Calculations on BeHg₃Te₄ (P4̄3m, no. 215) with DFT (r2SCAN) (remark: doubtful: it includes the strain energy of another functional's geometry) yield a HgTe–BeTe mixing energy (F4̄3m endmembers as reference) of 31.72 meV atom⁻¹.